Computed values

Formula & System & Theory & Remark & ε(+2/+1) − E_VBM (monoclinic HfO2) [eV] & ε(0/-1) − E_VBM (monoclinic HfO2) [eV] & ε(-1/-2) − E_VBM (monoclinic HfO2) [eV] \\
\hline
O vacancy with added H and F near the interface of monoclinic HfO2(001) on amorphous SiO2 & 0.2 Å into the monoclinic HfO2 from interface 1 & HSE06 hybrid DFT & one site in one model; a metastable level; includes a wider rearrangement of the stack; this method missed its lab check & 4.94 & 5.57 & 5.09 \\